r2SCAN+rVV10 run on HfTiSi2O8 (Immm), (010) surface plane, slab thickness = 9.4 Å finished: electron affinity (EA) = 6.5 eV